Relaxed structures from a DFT study of Cu on Nb's site at the 1/2⟨111⟩ edge dislocation in Nb (Im-3m)

They can include metastable forms and reference structures, such as a clean host or a free molecule. Learned potentials proposed many of the starting structures, and made any amorphous part.

The defect in the dipole's cell (CuNb413), relaxed in PBEsol with the first 234 atoms held:
414
Lattice="32.6508 0 0 0.5205 27.8185 -2.6723 0 0 8.0168" pbc="T T T"
Nb 3.41 17.716 -1.375
Nb 6.192 17.789 -1.361
Nb 11.879 22.409 -1.353
Nb 14.924 26.809 -1.356
Nb 11.954 26.943 -1.353
Nb 9.033 27.004 -1.351
Nb 8.995 17.804 -1.336
Nb 11.789 17.762 -1.32
Nb 3.279 22.367 -1.34
Nb 6.155 22.422 -1.344
Nb 9.017 22.437 -1.348
Nb 32.827 26.71 -1.335
Nb 3.171 26.859 -1.346
Nb 6.121 26.969 -1.348
Nb 3.302 5.685 -0.053
Nb 6.39 5.885 -0.086
Nb 30.233 0.993 -0.014
Nb 0.581 1.146 -0.026
Nb 15.481 1.141 0.003
Nb 3.584 1.307 -0.032
Nb 12.477 1.31 0.004
Nb 6.557 1.438 -0.029
Nb 9.505 1.443 -0.002
Nb 21.5 5.403 -0.008
Nb 24.36 5.384 -0.013
Nb 27.224 5.407 -0.016
Nb 18.624 5.462 0.002
Nb 30.104 5.469 -0.021
Nb 0.351 5.561 -0.037
Nb 15.724 5.557 0.021
Nb 12.765 5.692 0.037
Nb 16.091 10.279 -0.03
Nb 32.67 10.267 0.012
Nb 2.693 10.448 0
Nb 13.425 10.468 -0.014
Nb 5.356 10.669 -0.003
Nb 10.761 10.688 -0.009
Nb 8.059 10.792 -0.005
Nb 2.559 15.285 -0.034
Nb 5.293 15.411 -0.029
Nb 10.831 15.423 0.014
Nb 8.061 15.461 -0.008
Nb 2.405 20.04 -0.023
Nb 5.227 20.105 -0.019
Nb 8.063 20.132 -0.009
Nb 10.899 20.116 -0.001
Nb 2.25 24.59 0.007
Nb 5.172 24.683 -0.001
Nb 8.065 24.728 -0.011
Nb 10.952 24.707 -0.021
Nb 9.659 5.895 0.06
Nb 4.67 8.166 1.25
Nb 7.227 8.385 1.241
Nb 20.5 3.145 1.339
Nb 23.394 3.094 1.328
Nb 26.281 3.11 1.319
Nb 17.57 3.249 1.349
Nb 29.187 3.184 1.31
Nb 32.135 3.3 1.299
Nb 2.482 3.455 1.286
Nb 5.515 3.633 1.29
Nb 8.533 3.694 1.328
Nb 20.587 7.726 1.312
Nb 23.418 7.691 1.316
Nb 26.255 7.699 1.328
Nb 29.085 7.746 1.334
Nb 17.778 7.8 1.318
Nb 31.895 7.833 1.331
Nb 15.009 7.916 1.344
Nb 2.006 7.959 1.305
Nb 1.711 12.812 1.332
Nb 4.395 12.996 1.317
Nb 12.624 12.958 1.338
Nb 7.131 13.103 1.322
Nb 9.905 13.091 1.343
Nb 4.333 17.747 1.3
Nb 7.125 17.8 1.319
Nb 9.928 17.796 1.343
Nb 4.239 22.39 1.33
Nb 7.11 22.431 1.327
Nb 9.97 22.432 1.323
Nb 1.178 26.762 1.334
Nb 4.16 26.903 1.324
Nb 12.938 26.906 1.319
Nb 7.095 26.991 1.324
Nb 10.002 26.994 1.32
Nb 14.587 3.4 1.363
Nb 11.556 3.588 1.361
Nb 12.324 8.103 1.392
Nb 9.76 8.363 1.449
Nb 1.583 1.199 2.643
Nb 4.579 1.356 2.639
Nb 7.54 1.46 2.65
Nb 31.067 5.497 2.647
Nb 1.327 5.598 2.631
Nb 4.307 5.744 2.611
Nb 7.445 5.911 2.619
Nb 3.465 15.334 2.638
Nb 6.213 15.436 2.649
Nb 3.344 20.066 2.65
Nb 11.918 24.685 2.648
Nb 31.23 1.042 2.654
Nb 16.484 1.085 2.673
Nb 13.477 1.254 2.675
Nb 10.491 1.409 2.674
Nb 19.585 5.438 2.669
Nb 22.454 5.392 2.662
Nb 25.314 5.388 2.658
Nb 28.182 5.424 2.655
Nb 16.697 5.521 2.687
Nb 13.761 5.641 2.702
Nb 10.708 5.841 2.738
Nb 30.86 10.171 2.688
Nb 0.913 10.322 2.68
Nb 14.311 10.4 2.653
Nb 3.578 10.52 2.668
Nb 11.655 10.622 2.663
Nb 6.257 10.727 2.669
Nb 8.96 10.781 2.669
Nb 11.748 15.392 2.689
Nb 8.987 15.458 2.673
Nb 6.172 20.118 2.656
Nb 9.008 20.131 2.667
Nb 11.842 20.102 2.672
Nb 3.228 24.626 2.676
Nb 6.139 24.705 2.668
Nb 9.026 24.729 2.659
Nb 5.519 8.267 3.889
Nb 21.468 3.121 4.008
Nb 24.356 3.092 3.997
Nb 27.246 3.13 3.988
Nb 18.552 3.208 4.018
Nb 30.165 3.218 3.98
Nb 0.478 3.348 3.967
Nb 15.587 3.345 4.031
Nb 3.492 3.516 3.958
Nb 12.568 3.525 4.036
Nb 6.523 3.672 3.973
Nb 9.539 3.677 4.014
Nb 21.529 7.71 3.985
Nb 24.364 7.689 3.992
Nb 27.2 7.711 4.003
Nb 18.711 7.77 3.987
Nb 30.025 7.771 4.008
Nb 0.172 7.871 3.996
Nb 15.926 7.873 4.006
Nb 2.905 8.016 3.965
Nb 13.208 8.029 4.043
Nb 8.07 8.384 3.988
Nb 2.602 12.876 4
Nb 13.518 12.897 4.004
Nb 5.299 13.046 3.986
Nb 8.057 13.111 4.001
Nb 10.819 13.059 4.019
Nb 2.492 17.678 3.969
Nb 5.261 17.772 3.977
Nb 8.06 17.805 4
Nb 10.86 17.782 4.021
Nb 2.317 22.342 4.008
Nb 5.198 22.408 4.001
Nb 8.063 22.436 3.999
Nb 10.923 22.423 3.994
Nb 2.176 26.812 4.002
Nb 5.144 26.94 3.997
Nb 13.928 26.86 3.991
Nb 8.065 27.003 3.995
Nb 10.976 26.972 3.992
Nb 10.613 8.295 4.126
Nb 29.24 0.946 5.333
Nb 32.231 1.093 5.322
Nb 14.479 1.197 5.348
Nb 2.585 1.254 5.315
Nb 5.571 1.402 5.312
Nb 11.483 1.362 5.349
Nb 8.523 1.462 5.334
Nb 20.543 5.418 5.339
Nb 23.407 5.386 5.333
Nb 26.268 5.395 5.329
Nb 29.142 5.445 5.326
Nb 32.032 5.528 5.313
Nb 2.31 5.639 5.299
Nb 5.342 5.82 5.266
Nb 15.199 10.337 5.321
Nb 1.804 10.383 5.349
Nb 12.541 10.544 5.335
Nb 4.464 10.599 5.34
Nb 9.86 10.743 5.339
Nb 7.158 10.771 5.339
Nb 1.658 15.23 5.313
Nb 4.376 15.377 5.312
Nb 7.136 15.454 5.328
Nb 4.285 20.088 5.324
Nb 7.117 20.128 5.332
Nb 9.954 20.126 5.343
Nb 4.203 24.656 5.346
Nb 7.102 24.72 5.337
Nb 9.988 24.722 5.328
Nb 12.888 24.658 5.317
Nb 17.661 5.49 5.352
Nb 14.746 5.596 5.37
Nb 11.752 5.76 5.393
Nb 8.58 5.912 5.356
Nb 31.768 10.217 5.36
Nb 9.91 15.445 5.353
Nb 12.66 15.353 5.362
Nb 1.266 24.55 5.356
Nb 31.147 3.257 6.648
Nb 1.477 3.4 6.634
Nb 4.504 3.579 6.631
Nb 3.794 8.084 6.621
Nb 6.368 8.347 6.551
Nb 22.432 3.104 6.676
Nb 25.318 3.097 6.667
Nb 19.529 3.174 6.687
Nb 28.215 3.155 6.657
Nb 16.581 3.294 6.699
Nb 13.58 3.459 6.709
Nb 10.547 3.64 6.699
Nb 7.53 3.692 6.659
Nb 19.647 7.746 6.658
Nb 22.473 7.699 6.658
Nb 25.31 7.691 6.669
Nb 28.143 7.726 6.677
Nb 16.848 7.834 6.669
Nb 30.961 7.8 6.679
Nb 1.093 7.912 6.66
Nb 14.101 7.968 6.701
Nb 8.903 8.386 6.742
Nb 0.82 12.751 6.68
Nb 3.497 12.938 6.667
Nb 11.725 13.014 6.689
Nb 6.211 13.083 6.66
Nb 8.982 13.107 6.681
Nb 11.458 8.194 6.768
Nb 22.585 17.109 -1.359
Nb 25.287 17.077 -1.371
Nb 27.942 17.248 -1.368
Nb 19.905 17.312 -1.352
Nb 30.617 17.425 -1.369
Nb 0.665 17.587 -1.377
Nb 23.871 21.807 -1.394
Nb 20.658 22.059 -1.414
Nb 17.664 22.242 -1.38
Nb 14.759 22.348 -1.364
Nb 20.945 26.447 -1.356
Nb 17.943 26.637 -1.361
Nb 17.239 17.504 -1.333
Nb 14.545 17.657 -1.319
Nb 27.126 22.01 -1.295
Nb 30.131 22.167 -1.311
Nb 33.044 22.273 -1.331
Nb 23.886 26.334 -1.337
Nb 26.83 26.405 -1.318
Nb 29.82 26.555 -1.324
Nb 21.826 19.552 -0.21
Nb 19.225 19.807 -0.059
Nb 21.442 0.843 0.001
Nb 24.344 0.806 -0.006
Nb 27.264 0.871 -0.009
Nb 18.49 0.969 0
Nb 21.574 10.049 -0.038
Nb 24.374 10.017 -0.02
Nb 27.172 10.046 0.001
Nb 18.806 10.136 -0.041
Nb 29.944 10.134 0.012
Nb 24.377 14.729 -0.024
Nb 21.621 14.763 -0.025
Nb 27.134 14.78 -0.013
Nb 18.928 14.946 -0.016
Nb 29.823 14.943 -0.024
Nb 16.255 15.132 0.001
Nb 32.506 15.117 -0.029
Nb 13.565 15.305 0.015
Nb 24.345 19.411 0.005
Nb 29.514 19.792 0.011
Nb 32.256 19.928 -0.019
Nb 16.498 19.968 -0.011
Nb 13.717 20.062 0.001
Nb 22.895 24.1 -0.023
Nb 25.899 24.126 0.014
Nb 19.867 24.286 -0.043
Nb 28.934 24.298 0.031
Nb 16.838 24.49 -0.044
Nb 31.942 24.46 0.02
Nb 13.866 24.629 -0.03
Nb 26.876 19.58 0.061
Nb 20.695 12.441 1.294
Nb 23.455 12.37 1.306
Nb 26.227 12.384 1.327
Nb 28.973 12.484 1.336
Nb 17.979 12.588 1.303
Nb 31.679 12.635 1.337
Nb 15.3 12.768 1.318
Nb 23.471 17.048 1.312
Nb 26.151 17.13 1.318
Nb 20.797 17.225 1.317
Nb 28.833 17.306 1.311
Nb 18.133 17.441 1.334
Nb 31.509 17.484 1.3
Nb 1.572 17.634 1.295
Nb 21.745 21.951 1.266
Nb 18.665 22.186 1.292
Nb 31.109 22.204 1.347
Nb 1.356 22.308 1.337
Nb 15.722 22.316 1.305
Nb 12.838 22.394 1.318
Nb 24.868 26.34 1.343
Nb 21.93 26.391 1.321
Nb 18.946 26.576 1.31
Nb 30.827 26.609 1.345
Nb 15.933 26.754 1.314
Nb 15.452 17.61 1.35
Nb 12.712 17.733 1.354
Nb 25.015 21.871 1.354
Nb 28.144 22.068 1.359
Nb 27.828 26.457 1.354
Nb 22.645 19.437 2.543
Nb 22.508 10.03 2.639
Nb 19.726 10.1 2.631
Nb 16.99 10.227 2.637
Nb 25.314 14.711 2.644
Nb 22.546 14.753 2.641
Nb 19.816 14.873 2.646
Nb 30.718 15 2.647
Nb 0.752 15.177 2.642
Nb 20.116 19.734 2.614
Nb 17.42 19.92 2.645
Nb 20.877 24.215 2.632
Nb 17.84 24.431 2.622
Nb 14.849 24.591 2.637
Nb 22.412 0.823 2.672
Nb 25.312 0.818 2.666
Nb 19.481 0.921 2.671
Nb 28.248 0.907 2.663
Nb 25.31 10.024 2.66
Nb 28.103 10.067 2.679
Nb 28.033 14.834 2.654
Nb 17.148 15.073 2.669
Nb 14.467 15.251 2.684
Nb 27.727 19.668 2.723
Nb 30.422 19.85 2.667
Nb 0.533 19.968 2.652
Nb 14.65 20.035 2.672
Nb 23.889 24.073 2.668
Nb 26.912 24.175 2.694
Nb 29.943 24.356 2.7
Nb 32.933 24.508 2.686
Nb 25.146 19.464 2.835
Nb 21.613 12.414 3.967
Nb 24.379 12.367 3.987
Nb 27.146 12.414 4.004
Nb 18.879 12.534 3.972
Nb 29.878 12.53 4.011
Nb 16.191 12.708 3.985
Nb 32.573 12.696 4.008
Nb 24.357 17.059 3.988
Nb 21.667 17.155 3.999
Nb 27.051 17.194 3.983
Nb 19.024 17.378 4.006
Nb 29.726 17.374 3.978
Nb 32.408 17.537 3.971
Nb 16.344 17.558 4.015
Nb 13.627 17.699 4.028
Nb 22.845 21.812 3.971
Nb 19.657 22.135 3.952
Nb 29.159 22.128 4.032
Nb 32.076 22.243 4.019
Nb 16.688 22.283 3.964
Nb 13.794 22.372 3.985
Nb 22.914 26.348 3.999
Nb 25.845 26.368 4.022
Nb 19.953 26.503 3.985
Nb 28.823 26.507 4.024
Nb 16.94 26.693 3.986
Nb 31.83 26.662 4.014
Nb 26.14 21.964 4.05
Nb 20.976 19.665 5.234
Nb 23.379 0.808 5.342
Nb 26.285 0.839 5.338
Nb 20.466 0.877 5.346
Nb 17.492 1.024 5.346
Nb 23.44 10.024 5.318
Nb 26.241 10.032 5.34
Nb 20.649 10.072 5.303
Nb 17.896 10.183 5.305
Nb 23.462 14.735 5.315
Nb 20.728 14.84 5.315
Nb 26.215 14.763 5.326
Nb 28.927 14.89 5.324
Nb 18.04 15.013 5.334
Nb 31.61 15.06 5.318
Cu 23.478 19.271 5.288
Nb 18.319 19.876 5.31
Nb 31.319 19.889 5.333
Nb 1.466 20.004 5.322
Nb 15.588 20.002 5.338
Nb 12.781 20.085 5.345
Nb 21.899 24.128 5.301
Nb 18.845 24.366 5.295
Nb 15.836 24.546 5.305
Nb 29.024 10.102 5.355
Nb 15.364 15.195 5.351
Nb 25.991 19.545 5.44
Nb 28.612 19.745 5.361
Nb 24.892 24.078 5.362
Nb 27.928 24.241 5.377
Nb 30.947 24.414 5.371
Nb 22.531 12.387 6.643
Nb 19.785 12.488 6.639
Nb 25.302 12.376 6.666
Nb 28.062 12.445 6.678
Nb 17.085 12.647 6.652
Nb 30.781 12.581 6.682
Nb 14.411 12.833 6.668

The defect in the dipole's cell (CuNb413), relaxed in PBEsol with the first 233 atoms held:
414
Lattice="32.6508 0 0 0.5205 27.8185 -2.6723 0 0 8.0168" pbc="T T T"
Nb 3.41 17.716 -1.375
Nb 6.192 17.789 -1.361
Nb 11.954 26.943 -1.353
Nb 9.033 27.004 -1.351
Nb 8.995 17.804 -1.336
Nb 3.279 22.367 -1.34
Nb 6.155 22.422 -1.344
Nb 9.017 22.437 -1.348
Nb 32.827 26.71 -1.335
Nb 3.171 26.859 -1.346
Nb 6.121 26.969 -1.348
Nb 3.302 5.685 -0.053
Nb 6.39 5.885 -0.086
Nb 30.233 0.993 -0.014
Nb 0.581 1.146 -0.026
Nb 15.481 1.141 0.003
Nb 3.584 1.307 -0.032
Nb 12.477 1.31 0.004
Nb 6.557 1.438 -0.029
Nb 9.505 1.443 -0.002
Nb 21.5 5.403 -0.008
Nb 24.36 5.384 -0.013
Nb 27.224 5.407 -0.016
Nb 18.624 5.462 0.002
Nb 30.104 5.469 -0.021
Nb 0.351 5.561 -0.037
Nb 15.724 5.557 0.021
Nb 12.765 5.692 0.037
Nb 29.946 10.129 0.016
Nb 32.67 10.267 0.012
Nb 2.693 10.448 0
Nb 13.425 10.468 -0.014
Nb 5.356 10.669 -0.003
Nb 10.761 10.688 -0.009
Nb 8.059 10.792 -0.005
Nb 2.559 15.285 -0.034
Nb 5.293 15.411 -0.029
Nb 10.831 15.423 0.014
Nb 8.061 15.461 -0.008
Nb 2.405 20.04 -0.023
Nb 5.227 20.105 -0.019
Nb 8.063 20.132 -0.009
Nb 10.899 20.116 -0.001
Nb 2.25 24.59 0.007
Nb 5.172 24.683 -0.001
Nb 8.065 24.728 -0.011
Nb 10.952 24.707 -0.021
Nb 9.659 5.895 0.06
Nb 4.67 8.166 1.25
Nb 7.227 8.385 1.241
Nb 20.5 3.145 1.339
Nb 23.394 3.094 1.328
Nb 26.281 3.11 1.319
Nb 17.57 3.249 1.349
Nb 29.187 3.184 1.31
Nb 32.135 3.3 1.299
Nb 2.482 3.455 1.286
Nb 5.515 3.633 1.29
Nb 8.533 3.694 1.328
Nb 20.587 7.726 1.312
Nb 23.418 7.691 1.316
Nb 26.255 7.699 1.328
Nb 29.085 7.746 1.334
Nb 17.778 7.8 1.318
Nb 31.895 7.833 1.331
Nb 15.009 7.916 1.344
Nb 2.006 7.959 1.305
Nb 1.711 12.812 1.332
Nb 4.395 12.996 1.317
Nb 12.624 12.958 1.338
Nb 7.131 13.103 1.322
Nb 9.905 13.091 1.343
Nb 1.579 17.634 1.296
Nb 4.333 17.747 1.3
Nb 7.125 17.8 1.319
Nb 9.928 17.796 1.343
Nb 1.353 22.313 1.34
Nb 4.239 22.39 1.33
Nb 7.11 22.431 1.327
Nb 9.97 22.432 1.323
Nb 1.178 26.762 1.334
Nb 4.16 26.903 1.324
Nb 12.938 26.906 1.319
Nb 7.095 26.991 1.324
Nb 10.002 26.994 1.32
Nb 14.587 3.4 1.363
Nb 11.556 3.588 1.361
Nb 12.324 8.103 1.392
Nb 9.76 8.363 1.449
Nb 1.583 1.199 2.643
Nb 4.579 1.356 2.639
Nb 7.54 1.46 2.65
Nb 31.067 5.497 2.647
Nb 1.327 5.598 2.631
Nb 4.307 5.744 2.611
Nb 7.445 5.911 2.619
Nb 0.761 15.171 2.644
Nb 3.465 15.334 2.638
Nb 6.213 15.436 2.649
Nb 3.344 20.066 2.65
Nb 11.918 24.685 2.648
Nb 31.23 1.042 2.654
Nb 13.477 1.254 2.675
Nb 10.491 1.409 2.674
Nb 19.585 5.438 2.669
Nb 22.454 5.392 2.662
Nb 25.314 5.388 2.658
Nb 28.182 5.424 2.655
Nb 16.697 5.521 2.687
Nb 13.761 5.641 2.702
Nb 10.708 5.841 2.738
Nb 30.86 10.171 2.688
Nb 0.913 10.322 2.68
Nb 14.311 10.4 2.653
Nb 3.578 10.52 2.668
Nb 11.655 10.622 2.663
Nb 6.257 10.727 2.669
Nb 8.96 10.781 2.669
Nb 11.748 15.392 2.689
Nb 8.987 15.458 2.673
Nb 6.172 20.118 2.656
Nb 9.008 20.131 2.667
Nb 32.925 24.504 2.688
Nb 3.228 24.626 2.676
Nb 6.139 24.705 2.668
Nb 9.026 24.729 2.659
Nb 5.519 8.267 3.889
Nb 21.468 3.121 4.008
Nb 24.356 3.092 3.997
Nb 27.246 3.13 3.988
Nb 18.552 3.208 4.018
Nb 30.165 3.218 3.98
Nb 0.478 3.348 3.967
Nb 15.587 3.345 4.031
Nb 3.492 3.516 3.958
Nb 12.568 3.525 4.036
Nb 6.523 3.672 3.973
Nb 9.539 3.677 4.014
Nb 21.529 7.71 3.985
Nb 24.364 7.689 3.992
Nb 27.2 7.711 4.003
Nb 18.711 7.77 3.987
Nb 30.025 7.771 4.008
Nb 0.172 7.871 3.996
Nb 15.926 7.873 4.006
Nb 2.905 8.016 3.965
Nb 13.208 8.029 4.043
Nb 8.07 8.384 3.988
Nb 32.579 12.689 4.011
Nb 2.602 12.876 4
Nb 5.299 13.046 3.986
Nb 8.057 13.111 4.001
Nb 10.819 13.059 4.019
Nb 2.492 17.678 3.969
Nb 5.261 17.772 3.977
Nb 8.06 17.805 4
Nb 10.86 17.782 4.021
Nb 2.317 22.342 4.008
Nb 5.198 22.408 4.001
Nb 8.063 22.436 3.999
Nb 10.923 22.423 3.994
Nb 31.825 26.657 4.012
Nb 2.176 26.812 4.002
Nb 5.144 26.94 3.997
Nb 13.928 26.86 3.991
Nb 8.065 27.003 3.995
Nb 10.976 26.972 3.992
Nb 10.613 8.295 4.126
Nb 29.24 0.946 5.333
Nb 32.231 1.093 5.322
Nb 14.479 1.197 5.348
Nb 2.585 1.254 5.315
Nb 5.571 1.402 5.312
Nb 11.483 1.362 5.349
Nb 8.523 1.462 5.334
Nb 20.543 5.418 5.339
Nb 23.407 5.386 5.333
Nb 26.268 5.395 5.329
Nb 29.142 5.445 5.326
Nb 32.032 5.528 5.313
Nb 2.31 5.639 5.299
Nb 5.342 5.82 5.266
Nb 15.199 10.337 5.321
Nb 1.804 10.383 5.349
Nb 12.541 10.544 5.335
Nb 4.464 10.599 5.34
Nb 9.86 10.743 5.339
Nb 7.158 10.771 5.339
Nb 1.658 15.23 5.313
Nb 4.376 15.377 5.312
Nb 7.136 15.454 5.328
Nb 1.47 20.009 5.324
Nb 4.285 20.088 5.324
Nb 7.117 20.128 5.332
Nb 9.954 20.126 5.343
Nb 4.203 24.656 5.346
Nb 7.102 24.72 5.337
Nb 9.988 24.722 5.328
Nb 17.661 5.49 5.352
Nb 14.746 5.596 5.37
Nb 11.752 5.76 5.393
Nb 8.58 5.912 5.356
Nb 31.768 10.217 5.36
Nb 9.91 15.445 5.353
Nb 1.266 24.55 5.356
Nb 31.147 3.257 6.648
Nb 1.477 3.4 6.634
Nb 4.504 3.579 6.631
Nb 3.794 8.084 6.621
Nb 6.368 8.347 6.551
Nb 22.432 3.104 6.676
Nb 25.318 3.097 6.667
Nb 19.529 3.174 6.687
Nb 28.215 3.155 6.657
Nb 16.581 3.294 6.699
Nb 13.58 3.459 6.709
Nb 10.547 3.64 6.699
Nb 7.53 3.692 6.659
Nb 19.647 7.746 6.658
Nb 22.473 7.699 6.658
Nb 25.31 7.691 6.669
Nb 28.143 7.726 6.677
Nb 16.848 7.834 6.669
Nb 30.961 7.8 6.679
Nb 1.093 7.912 6.66
Nb 14.101 7.968 6.701
Nb 8.903 8.386 6.742
Nb 0.82 12.751 6.68
Nb 3.497 12.938 6.667
Nb 11.725 13.014 6.689
Nb 6.211 13.083 6.66
Nb 8.982 13.107 6.681
Nb 11.458 8.194 6.768
Nb 22.565 17.083 -1.368
Nb 27.939 17.244 -1.355
Nb 19.896 17.283 -1.362
Nb 30.613 17.429 -1.368
Nb 0.662 17.587 -1.376
Nb 23.969 21.868 -1.353
Nb 20.741 22.015 -1.404
Nb 17.692 22.23 -1.382
Nb 11.882 22.415 -1.353
Nb 14.762 22.351 -1.365
Nb 17.95 26.629 -1.36
Nb 14.938 26.807 -1.356
Nb 25.244 17.097 -1.35
Nb 17.23 17.496 -1.339
Nb 14.539 17.656 -1.321
Nb 11.787 17.762 -1.319
Nb 27.146 22.016 -1.299
Nb 30.134 22.162 -1.319
Nb 33.043 22.274 -1.329
Nb 23.886 26.342 -1.328
Nb 20.943 26.433 -1.349
Nb 26.838 26.42 -1.314
Nb 29.828 26.56 -1.323
Nb 21.753 19.485 -0.161
Nb 19.21 19.794 -0.054
Nb 21.437 0.846 0.004
Nb 24.34 0.81 -0.001
Nb 27.266 0.874 -0.006
Nb 18.491 0.966 0.002
Nb 21.58 10.047 -0.04
Nb 24.377 10.022 -0.022
Nb 27.175 10.046 0.001
Nb 18.81 10.135 -0.043
Nb 16.092 10.277 -0.031
Nb 24.397 14.709 -0.038
Nb 21.631 14.784 -0.04
Nb 27.129 14.791 -0.016
Nb 18.916 14.925 -0.027
Nb 29.825 14.944 -0.022
Nb 16.251 15.13 -0.002
Nb 32.508 15.118 -0.027
Nb 13.563 15.302 0.014
Nb 29.509 19.798 0.008
Nb 32.253 19.928 -0.014
Nb 16.495 19.965 -0.025
Nb 13.713 20.067 0
Nb 22.897 24.089 -0.007
Nb 25.919 24.143 0.023
Nb 19.88 24.269 -0.041
Nb 28.946 24.307 0.031
Nb 16.852 24.482 -0.047
Nb 31.942 24.461 0.02
Nb 13.872 24.631 -0.033
Nb 24.26 19.458 0.129
Nb 26.84 19.596 0.081
Nb 20.699 12.445 1.288
Nb 23.457 12.374 1.303
Nb 26.228 12.393 1.324
Nb 28.973 12.485 1.337
Nb 17.978 12.583 1.299
Nb 31.679 12.637 1.338
Nb 15.298 12.767 1.316
Nb 23.446 17.067 1.312
Nb 26.142 17.148 1.313
Nb 20.765 17.21 1.317
Nb 28.831 17.314 1.31
Nb 18.123 17.435 1.331
Nb 31.508 17.485 1.303
Nb 15.435 17.607 1.344
Nb 21.825 21.852 1.278
Nb 18.68 22.181 1.278
Nb 15.722 22.321 1.295
Nb 12.836 22.398 1.316
Nb 21.93 26.378 1.329
Nb 18.958 26.554 1.316
Nb 30.831 26.612 1.346
Nb 15.942 26.747 1.316
Nb 12.705 17.734 1.355
Nb 25.142 21.937 1.369
Nb 28.175 22.084 1.368
Nb 31.104 22.203 1.353
Nb 24.863 26.353 1.353
Nb 27.83 26.466 1.356
Nb 22.509 10.034 2.637
Nb 19.728 10.101 2.628
Nb 16.991 10.228 2.635
Nb 25.302 14.745 2.646
Nb 22.544 14.754 2.63
Nb 19.825 14.889 2.64
Nb 30.717 15.002 2.648
Cu 22.578 19.32 2.568
Nb 20.071 19.727 2.572
Nb 17.396 19.923 2.64
Nb 20.909 24.171 2.626
Nb 17.854 24.419 2.624
Nb 14.855 24.59 2.636
Nb 22.407 0.821 2.675
Nb 25.31 0.823 2.67
Nb 19.482 0.915 2.677
Nb 28.249 0.909 2.666
Nb 16.493 1.077 2.677
Nb 25.309 10.024 2.659
Nb 28.101 10.073 2.679
Nb 28.027 14.841 2.654
Nb 17.142 15.069 2.663
Nb 14.463 15.249 2.682
Nb 27.708 19.681 2.706
Nb 30.395 19.843 2.67
Nb 0.531 19.968 2.654
Nb 14.652 20.038 2.668
Nb 11.839 20.106 2.673
Nb 23.904 24.082 2.687
Nb 26.93 24.198 2.708
Nb 29.95 24.364 2.705
Nb 25.101 19.505 2.771
Nb 22.851 21.838 3.916
Nb 19.678 22.108 3.928
Nb 21.614 12.412 3.961
Nb 24.381 12.372 3.982
Nb 27.148 12.415 4
Nb 18.881 12.533 3.964
Nb 29.88 12.53 4.011
Nb 16.192 12.705 3.981
Nb 13.518 12.895 4.002
Nb 24.384 17.059 3.974
Nb 21.68 17.162 3.976
Nb 27.047 17.189 3.979
Nb 19.007 17.371 3.988
Nb 29.72 17.367 3.98
Nb 32.411 17.538 3.97
Nb 16.335 17.556 4.012
Nb 13.626 17.698 4.027
Nb 29.147 22.124 4.041
Nb 32.077 22.236 4.021
Nb 16.698 22.283 3.965
Nb 13.799 22.378 3.984
Nb 22.904 26.354 4.008
Nb 25.845 26.379 4.03
Nb 19.954 26.494 3.992
Nb 28.824 26.509 4.025
Nb 16.947 26.69 3.986
Nb 26.108 21.95 4.066
Nb 20.944 19.623 5.143
Nb 23.372 0.81 5.344
Nb 26.285 0.846 5.339
Nb 20.462 0.873 5.35
Nb 17.495 1.017 5.348
Nb 23.441 10.022 5.315
Nb 26.243 10.031 5.339
Nb 20.649 10.072 5.302
Nb 17.895 10.177 5.303
Nb 23.456 14.738 5.31
Nb 26.225 14.749 5.33
Nb 20.714 14.806 5.313
Nb 28.927 14.889 5.324
Nb 18.031 15.003 5.328
Nb 31.613 15.058 5.318
Nb 15.357 15.189 5.348
Nb 23.486 19.424 5.279
Nb 18.312 19.861 5.287
Nb 31.332 19.885 5.334
Nb 15.57 20.008 5.336
Nb 12.778 20.089 5.346
Nb 21.902 24.137 5.318
Nb 18.873 24.342 5.301
Nb 15.854 24.539 5.304
Nb 12.893 24.662 5.317
Nb 29.025 10.099 5.355
Nb 12.656 15.351 5.361
Nb 26.014 19.509 5.438
Nb 28.613 19.733 5.371
Nb 24.903 24.111 5.356
Nb 27.936 24.248 5.379
Nb 30.949 24.41 5.371
Nb 22.535 12.386 6.639
Nb 19.785 12.479 6.634
Nb 17.082 12.642 6.648
Nb 25.307 12.371 6.662
Nb 28.062 12.446 6.677
Nb 30.781 12.58 6.684
Nb 14.408 12.829 6.666
